Simulation summary

formula; symmetry; case; functional; distance from H to its nearest atom (at the core, charge +1) [Å]; Löwdin charge of H (at the core, charge +1) [e]; distance of its best site from the core's centre (charge +1) [Å]; excess Voronoi volume of its best site in the clean core (charge +1) [%]
AlN; P6_3mc; interstitial H at the threading mixed (a+c) dislocation, b = (1/3)⟨11-23⟩, u = [0001], gliding on (1-100), lowest-energy core of those found, linear defect density 1/(10.0 Å); r²SCAN; 1.01; 0.28; 3.4; -3.3